DFT results

hydroxylated (101) face of α-cristobalite SiO2 with 4.9 OH nm⁻² present as single silanols, band of the bend of OH bonded to Ga (2 modes per cell) at the reacting site before the step Ga-O-H* + HfCl4 → Ga-O-HfCl3* + HCl (earlier: GaMe3 binds at O-H and loses Me as CH4, then H2O replaces the grafted group's Me with OH, releasing CH4 (twice)), 1.6 nm² cell
functional: r2SCAN+rVV10
remark: such values missed their lab check in r2SCAN+rVV10
intensity-weighted ⟨ν̃_harm⟩: 887 1/cm

amorphous InGaZnO4 surface carrying 6.9 × 10¹⁴ OH/cm², band of the antisymmetric Ga-C stretch of CH3 bonded to Ga (one mode per cell) at the reacting site before the step O-GaMe2* + H2O → O-GaMe(OH)* + CH4 (earlier: GaMe3 binds at O-H and loses Me as CH4), 1.2 nm² cell
functional: r2SCAN+rVV10
remark: such values missed their lab check in r2SCAN+rVV10; one small patch, and a learned potential made the glass
ν̃_harm: 602 1/cm
harmonic wavenumber after deuteration (H → D): 550 1/cm

CuAu-I ordered InGaAs2, Si_In-V_In pair, In and Ga in alternate (001) planes (the real alloy is mostly random), charge -1, Cs symmetry, local vibrational mode: the 3rd highest of 3
functional: HSE06 at r2SCAN's lattice
vibrational wavenumber in the harmonic approximation using a cell with 64 sites and a single k point: 351 1/cm

amorphous Si3N4 with 4.3 NH2 and 4.3 NH per nm², band of the rock of NH2 bonded to Si (mixed with the motion of the slab's own bonds; the higher in wavenumber of 2 such; one mode per cell) at the reacting site before the step N-H* + HfCl4 → N-HfCl3* + HCl, 1.2 nm² cell
functional: PBEsol
remark: such values missed their lab check in r2SCAN+rVV10; one small patch, and a learned potential made the glass
ν̃_harm: 934 1/cm

α-Ge, S_Ge-S_Ge pair, at the measured lattice, charge +2, D3d symmetry, local vibrational mode: the highest of 2, shared by the defect's S and S, 2-fold degenerate
functional: r²SCAN
ν_harm: 306 1/cm
vibrational wavenumber in the harmonic approximation using a cell with 64 sites and a single k point: 302 1/cm
harmonic wavenumber (³⁴S in place of ³²S at both of the defect's S): 301 cm-1

bare Ir(111) surface, band of the Ir-Si stretch of Si bonded to three C and Ir (mixed with the skeletal bend at Si bonded to three C and Ir; one mode per cell) at the reacting site before the step Cl* + SiMe3* → SiMe3Cl (earlier: SiMe3Cl dissociates at its bond to Cl), 1.0 nm² cell
functional: PBEsol
remark: such values missed their lab check in r2SCAN+rVV10
ν̃_harm: 301 1/cm

tungstenite (WS2) (space group No. 194), C_S-C_S pair, 2H polytype, at the measured lattice, charge -1, D3h symmetry, local vibrational mode: the highest of 5, shared by the defect's C and C, 2-fold degenerate
functional: PBEsol
ν_harm: 710 1/cm

α-Al2O3(0001) (hydroxylated, bridging OH: 15.3 nm⁻²), gain peak (mostly the O-H stretch of weakly hydrogen-bonded OH bonded to two Al) in the infrared difference spectrum (after less before, reacting groups only, field normal to the surface, 20 cm-1 line width) of the step O-SiMe3* + Al2Me6 → O-Al2Me5* + SiMe4 (earlier: SiMe3(NMe2) binds at O-H and loses NMe2 as HNMe2), 1.4 nm² cell
functional: r2SCAN+rVV10
remark: such values missed their lab check in r2SCAN+rVV10; the product may have lower forms
ν̃_harm: 3786 1/cm

(110)-oriented silicon with hydrogen surface termination outside the reaction site, band of the bend of SiH bonded to three Si (the higher in wavenumber of 2 such; one mode per cell) beside the reacting site before the step SiH3CH3(g) → SiH2CH3* + H* (at two bonded surface atoms (bare Si and bare Si)), 1.3 nm² cell
functional: PBEsol
ν̃_harm: 610 1/cm

cubic In2O3, Si_In-O_i pair, charge +1, C1 symmetry, local vibrational mode: the highest of 5 found about its light atoms, mainly a stretch of O-O
functional: HSE06 at r2SCAN's lattice
remark: its lab check passed, but had no case like this
ν_harm: 1039 1/cm

hydroxyl-covered (0001) facet of hexagonal-phase La2O3 (10.0 OH/nm²), band of the O-H stretch of weakly hydrogen-bonded OH bonded to three La (the lower in wavenumber of 2 such; one mode per cell) at the reacting site before the step O-H* + MoO2Cl2 → O-MoO2Cl* + HCl, 1.2 nm² cell
functional: PBEsol
remark: such values missed their lab check in r2SCAN+rVV10; one of several forms of this termination
ν̃_harm: 3501 1/cm

hydroxylated monoclinic HfO2(-111), with 2.3 terminal OH and 2.3 bridging OH per nm², band of the bend of OH bonded to Hf (one mode per cell) at the reacting site before the step O-H* + O-MoO2Cl* → (O)2MoO2* + HCl (earlier: MoO2Cl2 binds at O-H and loses Cl as HCl), 1.3 nm² cell
functional: rev-vdW-DF2
remark: such values missed their lab check in r2SCAN+rVV10; other bonds also changed, which the equation doesn't show
ν̃_harm: 671 1/cm

bare W(110) surface, band of the antisymmetric C-H stretch of CH3 bonded to Si and W (2 modes per cell) at the reacting site after the step SiMe3(NMe2) → SiMe3* + NMe2*, 1.1 nm² cell
functional: PBEsol
remark: such values missed their lab check in r2SCAN+rVV10; the product may have lower forms
intensity-weighted ⟨ν̃_harm⟩: 3040 1/cm

zincblende AlAs, C_As-Te_As pair, charge 0, Cs symmetry, local vibrational mode: the 7th highest of 13 found about its light atoms, mostly of atoms other than the defect's C, in a phonon gap
functional: r²SCAN
remark: its lab check passed, but had no case like this; further local modes may be missing
ν_harm: 312 1/cm

3C-SiC (space group No. 216), V_C-H_i pair, 3C polytype, charge +1, Cs but nearly C2v symmetry, local vibrational mode: the 2nd highest of 2, a bend or wag of H across its bonds to Si and Si
functional: RPBE at r2SCAN's lattice
remark: may lie within the host's longitudinal optical band
vibrational wavenumber in the harmonic approximation using a cell with 90 sites and a single k point: 975 1/cm

GaN(10-10) surface with each top-layer Ga capped by one NH2 and each top-layer N by one H, band of the antisymmetric deformation of CH3 bonded to Si (6 modes per cell) at the reacting site after the step N-H* + SiMe3(NMe2) → N-SiMe3* + HNMe2, 1.0 nm² cell
functional: rev-vdW-DF2
remark: the product may have lower forms
intensity-weighted ⟨ν̃_harm⟩: 1405 1/cm

(110) face of zinc-blende ZnS covered with one H2S per outermost zinc atom, with one in three molecules dissociated into SH and H, band of the S-H stretch of hydrogen-bonded SH2 bonded to Zn (one mode per cell) at the reacting site before the step S-H* + SiMe3(NMe2) → S-SiMe3* + HNMe2, 1.2 nm² cell
functional: rev-vdW-DF2
ν̃_harm: 2151 1/cm

bare Rh(111) surface, band of the symmetric Rh-C stretch of CH3 bonded to two Rh (one mode per cell) at the reacting site after the step OMe* → O* + CH3* (earlier: OMe is adsorbed alone), 1.0 nm² cell
functional: rev-vdW-DF2
remark: such values missed their lab check in r2SCAN+rVV10; the product may have lower forms
ν̃_harm: 426 1/cm

bare Mo(110) surface, band of the torsion of CH3 bonded to three Mo (mixed with the rock of CH3 bonded to three Mo; one mode per cell) at the reacting site after the step AlMe3 → AlMe2* + Me*, 1.1 nm² cell
functional: rev-vdW-DF2
remark: such values missed their lab check in r2SCAN+rVV10; the product may have lower forms
ν̃_harm: 465 1/cm

Ru(0001) with 0.25 ML of O in hcp hollows, (2×2), band of the C-H stretch of CH3 bonded to C (the lower in wavenumber of 2 such; one mode per cell) at the reacting site after the step ZnEt2 → ZnEt* + Et*, 1.0 nm² cell
functional: rev-vdW-DF2
remark: such values missed their lab check in r2SCAN+rVV10; the product may have lower forms
ν̃_harm: 2549 1/cm

B1 MgO, Al_Mg-B_Mg pair, charge +1, Cs symmetry, local vibrational mode: the highest of 3
functional: RPBE at r2SCAN's lattice
remark: its lab check passed, but had no case like this
ν_harm: 721 1/cm

zinc-blende GaAs (space group F-43m), Mg on Ga's site next to S on As's site, charge 0, C3v symmetry, local vibrational mode: the 2nd highest of 2, 2-fold degenerate
functional: RPBE at r2SCAN's lattice
vibrational wavenumber in the harmonic approximation using a cell with 64 sites and a single k point: 331 1/cm

wurtzite ZnO (space group No. 186), N_O-V_Zn pair, charge +1, C1 symmetry, local vibrational mode: the highest of 3, mainly a stretch of O-N
functional: PBEsol at r2SCAN's lattice
remark: its lab check passed, but had no case like this; the defect's name may not fit its relaxed structure
ν_harm: 1436 1/cm

HfZrO4 (space group Pc), C on O's site next to C on O's site, polar orthorhombic phase, Hf and Zr in alternate (001) planes, charge +4, at a 4-fold site of O, C1 symmetry, local vibrational mode: the 3rd highest of 4
functional: HSE06 at r2SCAN's lattice
remark: its lab check passed, but had no case like this; the structure may be metastable in r2SCAN
ν_harm: 980 1/cm

Si0.5Ge0.5(100)-(2×1), with one H on each dimer atom, band of the Si-H stretch of SiH bonded to three Ge (one mode per cell) at the reacting site before the step Si-H* + Hf(NEtMe)4 → Si-Hf(NEtMe)3* + HNEtMe, 1.2 nm² cell
functional: PBEsol
remark: one random arrangement of the alloy
ν̃_harm: 2095 1/cm

2H-AlN, C_N-C_N pair, charge +4, Cs symmetry, local vibrational mode: the only one, mainly a stretch of C-C
functional: PBEsol at r2SCAN's lattice
ν_harm: 1743 1/cm

ZrSiO4 (space group No. 141), V_Zr-H_i pair, charge -1, C1 symmetry, local vibrational mode: the highest of 3, mainly a stretch of O-H
functional: r²SCAN
ν_harm: 3527 1/cm
harmonic wavenumber with deuterium substituted for the hydrogen atom of the defect: 2572 1/cm
ω_harm (¹⁶O→¹⁸O, one O at 0.98 Å from defect H): 3515 1/cm